Q: What does HSE06 give for a film with its surfaces parallel to the (110) planes of Pd8Te (about 12 Å thick, with Cu for the outermost Pd)?
A: The work function φ is 4.14 eV.

Task: estimate the PBEsol result for ordered ScAs0.5Sb0.5 [R-3m].
Answer: calculated band gap Eg 0.00 eV

Q: What does r2SCAN+rVV10 give for As at the S position (site 3 of 3) in ZrPtS3Te [P3m1] (8.33% As)?
A: The calculated energy gap between occupied and unoccupied states is 0.000 eV.

Q: What does HSE06 give for the (010) surface of MgCd3Te4 [Cm] (11.5 Å film)?
A: The calculated minimum direct band gap is 2.499 eV.

Task: estimate the LDA result for the (0001) surface of Fe2Co2Al [R-3m] (12.4 Å film).
Answer: calculated band gap Eg 0.00 eV

Q: What does PBEsol give for MnNi4Ge6 [I-42m]?
A: The density of states N(E) averaged over approximately EF ± 0.4 eV is 0.487 states/eV per atom, the spin polarisation near the Fermi level is -15.46 % and the largest single-site spin moment (m_max) is 3.753 μ_B.

Q: What does r²SCAN give for MgSc2N (10-10) [P63/mmc] (13.9 Å film)?
A: The surface energy is 1.48 J/m^2.

Task: estimate the PBEsol result for InAl3P2As2 [Cm].
Answer: formation energy per atom -0.42 eV atom⁻¹

Task: estimate the PBEsol+DMFT result for Al at the Ge position in MnGaGe [P4/nmm] (1 in 8) (remark: doubtful: the result may owe much to the strain of another method's geometry).
Answer: largest long-lived d-shell local moment in the paramagnetic state 2.248 μ_B and largest instantaneous d-electron local moment 2.786 μ_B

Task: estimate the OFR2 result for Sc2Cu2Al2InSn [Cmmm].
Answer: calculated band gap Eg 0.00 eV

Task: estimate the PBEsol+DMFT result for Co17NiP9 [Cm].
Answer: largest long-lived d-shell local moment in the paramagnetic state 0.484 μ_B and largest instantaneous d-electron local moment 1.464 μ_B

Task: estimate the PBEsol result for a neutral Zn vacancy (site 5 of 5) in CdZn7Se2Te6 [Pmm2] (32-atom cell, from the pure elements).
Answer: formation energy 2.31 eV